DFT results

crystal, case, theory, remark, result
β-Si3N4(0001) surface with 6.0 NH2/nm² and 6.0 NH/nm², "reaction N-H* + ZrCp(NMe2)3 → N-Zr(NMe2)3* + CpH (first ligand exchange), 1.50 nm² surface cell", transition-state theory on r2SCAN+rVV10, this method missed its lab check on barriers; a higher saddle may lie on the way, "log10 of the rate constant of crossing the barrier in s⁻¹ (from the adsorbed state, 100 °C) -12.3; log10 of the rate constant of crossing the barrier in s⁻¹ (from the adsorbed state, 200 °C) -6.9; log10 of the rate constant of crossing the barrier in s⁻¹ (from the adsorbed state, 300 °C) -3.5; log10 of the rate constant of crossing the barrier in s⁻¹ (from the adsorbed state, 400 °C) -1.0"
a (001) superlattice of rock-salt MgO and ZnO, "2 and 2 cation planes in turn, stress-free", DFT (PBEsol), not checked against measurements, energy relative to 0.5 rock-salt MgO + 0.5 wurtzite ZnO 107.1 meV per formula unit